We ran HSE06 on r2SCAN geometries on an O vacancy (charge +1; the missing O was bonded to 2 In and 1 Zn; nearest metals In at 2.0 Å, In at 2.5 Å, Zn at 2.7 Å, Ga at 3.3 Å and In at 3.6 Å) in a-InGaZnO4 at a low density of 4.75 g/cm³ (remark: not checked against measurements; a learned potential made the glass; this form is never the stable one in HSE06) and found that its rms EPR linewidth ΔB_rms (whole pattern, In, Ga and H hyperfine structure) is 499.2 mT, its standard deviation σ of the entire In, Ga and H hyperfine pattern in ESR after removing the nucleus with the largest contribution is 3.3 mT and its spin participation ratio (as a fraction of a cell of about 170 atoms) is 0.029.